First-principles data

r²SCAN+rVV10 run on initially bare wurtzite ZnO(10-10), after adsorbing 8.9 HCl per nm², 1.34 nm² cell (remark: a rebuilt layer, which a real surface needn't reach; from a provisional projection) finished: average H–O ICOHP of added H bonded to 1 O = -9.25 eV, mean ICOBI per H–O bond, added H with 1 O neighbors = 0.75